Simulation summary

| Formula | Space group | Case | Method | Remark | Result |
|---|---|---|---|---|---|
| beta-silicon nitride | P6_3/m | Ti_Si center | DD-RSH-CAM | this charge state isn't settled | nearest-neighbour Ti–N distance, charge state +1 1.86 angstrom; Ti dopant offset from the lattice site at q = +1 0.07 angstrom; nearest-neighbour Ti–N distance, charge state 0 1.87 angstrom; Ti dopant offset from the lattice site at q = 0 0.07 angstrom; nearest-neighbour Ti–N distance, charge state -1 1.93 angstrom; Ti dopant offset from the lattice site at q = -1 0.15 angstrom |
| silicon carbodiimide nitride | Aea2 | Ti_Si center | HSE06 | this charge state isn't settled | nearest-neighbour Ti–N distance, charge state 0 1.87 angstrom; Ti dopant offset from the lattice site at q = 0 0.13 angstrom; nearest-neighbour Ti–N distance, charge state -1 1.96 angstrom; Ti dopant offset from the lattice site at q = -1 0.26 angstrom; nearest-neighbour Ti–N distance, charge state -2 2.07 angstrom; Ti dopant offset from the lattice site at q = -2 0.43 angstrom |